GaAl$_{2}$P$_{3}$ in Cc, #9, P$_{\mathrm{Ga}}$, in the growth regime where the defect forms most readily / r2SCAN with HSE06 band edges / charge-state +2 formation energy (E$_{F}$ at the VB maximum) -0.57 eV / charge-state +1 formation energy (E$_{F}$ at the VB maximum) 0.61 eV / charge-state 0 formation energy (E$_{F}$ at the VB maximum) 2.05 eV / charge-state -1 formation energy (E$_{F}$ at the VB maximum) 4.26 eV / charge-state -2 formation energy (E$_{F}$ at the VB maximum) 6.87 eV